Nb9FeRu2 (space group C2/m) | PBEsol | average distance d_avg from Ru to the 8 nearest atoms: 2.760 angstrom | average distance d_avg from Fe to the 8 nearest atoms: 2.742 angstrom
Nb9Fe2Ru (space group C2/m, monoclinic) | PBEsol | average distance d_avg from Ru to the 8 nearest atoms: 2.753 angstrom | average distance d_avg from Fe to the 8 nearest atoms: 2.734 angstrom